| compound | symmetry | system | theory | result |
|---|---|---|---|---|
| TiNb(1 1 0) surface | Pm-3m | film thickness 18.2 Å | r²SCAN | mean distance to the nearest neighbour 2.763 Å; distance between the film's outermost nuclei 16.05 Å; shortest distance between two atoms 2.671 Å |
| Y5Bi4S | I4/m | (001) surface, 6.1 Å film | r²SCAN | mean distance to the nearest neighbour 2.980 Å; distance between the film's outermost nuclei 3.757 Å; shortest distance between two atoms 2.720 Å |
| IrNiO4 | I41md | (110) surface, 4.4 Å film | PBEsol | mean distance to the nearest neighbour 1.873 Å; distance between the film's outermost nuclei 4.030 Å; shortest distance between two atoms 1.867 Å |
| Sc7Co2Se2(0 1 0) surface | Imm2 | film thickness 13.8 Å | r²SCAN | mean distance to the nearest neighbour 2.568 Å; distance between the film's outermost nuclei 12.41 Å; shortest distance between two atoms 2.408 Å |
| Fe2GeO5 | Cmcm | (001) surface, 14.2 Å film | r²SCAN | mean distance to the nearest neighbour 1.867 Å; distance between the film's outermost nuclei 12.56 Å; shortest distance between two atoms 1.736 Å |
| MgTiTa(1 1 0) surface | P4/nmm | film thickness 4.6 Å | r²SCAN | mean distance to the nearest neighbour 2.706 Å; distance between the film's outermost nuclei 2.288 Å; shortest distance between two atoms 2.611 Å |
| Cs2ThI6(1 1 1) surface | Fm-3m | film thickness 20.6 Å | HSE06 | mean distance to the nearest neighbour 3.315 Å; distance between the film's outermost nuclei 17.65 Å; shortest distance between two atoms 3.048 Å |
| yttrium chromate(V) (YCrO4) | I41/amd | (1 1 0) surface, film thickness 5.0 Å | r²SCAN | mean distance to the nearest neighbour 1.794 Å; distance between the film's outermost nuclei 4.485 Å; shortest distance between two atoms 1.672 Å |
| half-Heusler TiRhSb(1 1 0) surface | F-43m | film thickness 10.7 Å | r²SCAN | mean distance to the nearest neighbour 2.554 Å; distance between the film's outermost nuclei 9.067 Å; shortest distance between two atoms 2.404 Å |
| HfTiS2Se2 | P2/m | 2D sheet, 1L | r²SCAN+D3(BJ) | mean distance to the nearest neighbour 2.505 Å; height between the outermost atoms 3.203 Å; lattice constant a 3.587 Å; lattice constant b 6.205 Å |
| Mg2CdZn2Se5(1 0 0) surface | Imm2 | film thickness 6.2 Å | HSE06 | mean distance to the nearest neighbour 2.473 Å; distance between the film's outermost nuclei 4.550 Å; shortest distance between two atoms 2.388 Å |
| dipotassium peroxide (KO) | Cmce | (1 1 0) surface, film thickness 4.8 Å | HSE06 | mean distance to the nearest neighbour 2.018 Å; distance between the film's outermost nuclei 3.155 Å; shortest distance between two atoms 1.487 Å |